First-principles data

compound; space group; system; observed; theory; remark; result
ScTe; P63/mmc; Pb substituting for Sc, 1 in 16; -; r2SCAN; -; "cell length a 4.155 Å; c 13.93 Å; average distance from the dopant site to its 6 nearest neighbors 3.109 Å; atomic volume change ΔΩ/Ω_0 2.516 %"
LaY4Ag; P4/mmm; Cu(Ag), 1/4 substitution; -; r2SCAN; -; "cell length a 3.596 Å; c 14.29 Å; average distance from the dopant site to its 8 nearest neighbors 3.069 Å; atomic volume change ΔΩ/Ω_0 -0.468 %"
SrAg2SbAs; P4/nmm; -; -; r2SCAN; -; "cell length a 4.644 Å; c 11.28 Å; mass per unit volume 6.830 g/cm³; avg. NN distance r_NN 2.875 Å; shortest nearest-neighbor distance 2.667 Å"
Y6ZnGeN8; P-42m; Si substituting for Ge, 1 in 4; -; r2SCAN; -; "cell length a 5.097 Å; c 10.08 Å; average distance from the dopant site to its 4 nearest neighbors 1.813 Å; atomic volume change ΔΩ/Ω_0 -0.591 %"
MgHg3ZnTe5; Cm; -; -; r2SCAN; -; "cell length a 7.907 Å; lattice constant b 4.565 Å; c 18.88 Å"
Mg2IrSi2; P4/mbm; -; -; r2SCAN; -; "cell length a 6.216 Å; c 4.162 Å"
Pb2CGe; R3m; -; -; PBEsol; -; "cell length a 4.047 Å; c 20.95 Å; mass per unit volume 8.367 g/cm³; avg. NN distance r_NN 2.413 Å; shortest nearest-neighbor distance 2.283 Å"
InGa2Al5P8; Pm; -; -; r2SCAN; -; "cell length a 6.410 Å; lattice constant b 3.893 Å; c 13.52 Å"
zinc-blende InAs; F-43m; -; a = 6.058 Å (298 K); r2SCAN; -; cell length a 6.107 Å
Pd8Au; I4/mmm; -; -; r2SCAN; -; "cell length a 8.338 Å; c 3.938 Å; mass per unit volume 12.72 g/cm³; avg. NN distance r_NN 2.762 Å; shortest nearest-neighbor distance 2.755 Å"
SnSi6C2Ge5; P1; Sb(Ge) (site 1 of 5), 1/10 substitution; -; r2SCAN; -; "cell length a 3.783 Å; lattice constant b 6.511 Å; c 11.13 Å; average distance from the dopant site to its 4 nearest neighbors 2.566 Å; atomic volume change ΔΩ/Ω_0 2.141 %"
RuO2; Pa-3; Se(O), 1/32 substitution; -; r2SCAN; -; "cell length a 4.883 Å; average distance from the dopant site to its 3 nearest neighbors 2.162 Å; atomic volume change ΔΩ/Ω_0 2.796 %"
YSi2; P6/mmm; Na substituting for Si, 6.25% Na; -; r2SCAN; -; "cell length a 4.140 Å; c 3.954 Å; average distance from the dopant site to its 3 nearest neighbors 2.522 Å; atomic volume change ΔΩ/Ω_0 2.207 %"
Pb5Cd2Se2Te5; Cm; Br substituting for Te (site 2 of 5), 1 in 15; -; PBEsol; -; "cell length a 7.640 Å; lattice constant b 4.383 Å; c 25.28 Å; average distance from the dopant site to its 6 nearest neighbors 3.214 Å; atomic volume change ΔΩ/Ω_0 0.192 %"
Pt2Cu5Zn; Pbam; -; -; PBEsol; -; "cell length a 5.232 Å; lattice constant b 10.47 Å; c 3.652 Å"
GaAl5N5P; R3; Ge(Al) (site 1 of 3), 1/10 substitution; -; PBEsol; -; "cell length a 5.668 Å; c 15.72 Å; average distance from the dopant site to its 3 nearest neighbors 2.055 Å; atomic volume change ΔΩ/Ω_0 1.671 %"
Ta5WRu6; Immm; -; -; r2SCAN; -; "cell length a 4.290 Å; lattice constant b 6.931 Å; c 12.58 Å; mass per unit volume 15.05 g/cm³; avg. NN distance r_NN 2.644 Å; mean nearest-neighbour (NN) distance of tantalum for a coordination number of 8 2.716 Å"
Cr3GaC2; P63/mmc; -; -; r2SCAN; -; "cell length a 2.972 Å; c 16.90 Å"
FrRbMnF5; Pmmm; -; -; HSE06; -; "cell length a 4.238 Å; lattice constant b 6.084 Å; c 6.681 Å"
Pb3Sn2Se2Te3; C2/m; -; -; r2SCAN; -; "cell length a 14.84 Å; lattice constant b 4.478 Å; c 10.94 Å; mass per unit volume 7.345 g/cm³; avg. NN distance r_NN 3.096 Å; β (conventional cell) 119.5 deg"
Mn2Fe3Pt2Ni3; P4mm; -; -; r2SCAN; not the ground state; "cell length a 2.730 Å; c 17.24 Å; mass per unit volume 10.90 g/cm³; avg. NN distance r_NN 2.564 Å; shortest nearest-neighbor distance 2.478 Å"
Cr2NiB2; P4/mbm; C(B), 1/16 substitution; -; r2SCAN; -; "cell length a 5.364 Å; c 2.978 Å; mean separation between the doped site and its nearest neighbour (NN) 1.687 Å; atomic volume change ΔΩ/Ω_0 -0.311 %"
CaYSe2; R-3m; Cl substituting for Se, 1 in 14; -; r2SCAN; -; "cell length a 4.089 Å; c 20.41 Å; average distance from the dopant site to its 6 nearest neighbors 3.016 Å; atomic volume change ΔΩ/Ω_0 -0.440 %"
Co2In3; P-3m1; -; -; r2SCAN; -; "cell length a 4.400 Å; c 5.325 Å"
KBr; R3m; -; KBr (NaCl type, Fm-3m): density 2.75 g/cm³ (293 K, X-ray); HSE06; -; "cell length a 4.607 Å; c 24.28 Å; mass per unit volume 2.657 g/cm³; avg. NN distance r_NN 3.326 Å; mean nearest-neighbour (NN) distance of potassium for a coordination number of 6 3.342 Å"
HfTiSi; P4/nmm; -; -; r2SCAN; -; "cell length a 3.759 Å; c 7.263 Å; mass per unit volume 8.234 g/cm³; avg. NN distance r_NN 2.692 Å; shortest nearest-neighbor distance 2.658 Å"
TiZnIn2; P4/mmm; Cd(Zn), 1/8 substitution; -; r2SCAN; -; "cell length a 4.258 Å; c 4.139 Å; average distance from the dopant site to its 12 nearest neighbors 3.021 Å; atomic volume change ΔΩ/Ω_0 1.147 %"
Ca4FeNi2C5; C2/m; -; -; PBEsol; not the ground state; "cell length a 10.98 Å; lattice constant b 3.734 Å; c 9.705 Å; mass per unit volume 3.561 g/cm³; avg. NN distance r_NN 1.881 Å; β (conventional cell) 112.7 deg"
HfRuNiZn; Pmmm; Fe(Ni), 1/8 substitution; -; r2SCAN; -; "cell length a 3.388 Å; lattice constant b 4.082 Å; c 4.144 Å; average distance from the dopant site to its 12 nearest neighbors 2.756 Å; atomic volume change ΔΩ/Ω_0 0.391 %"
Au3Ag7In2; P2/m; Sn(In), 1/4 substitution; -; r2SCAN; -; "cell length a 3.928 Å; lattice constant b 4.137 Å; c 14.71 Å; average distance from the dopant site to its 8 nearest neighbors 2.873 Å; atomic volume change ΔΩ/Ω_0 0.139 %"
Pd4NiIn5; P4/mmm; -; -; r2SCAN; -; "cell length a 3.215 Å; c 16.44 Å; mass per unit volume 10.35 g/cm³; avg. NN distance r_NN 2.795 Å; shortest nearest-neighbor distance 2.724 Å"
Mn2Pd9Al; P4/mmm; -; -; PBEsol; -; "cell length a 3.860 Å; c 11.49 Å"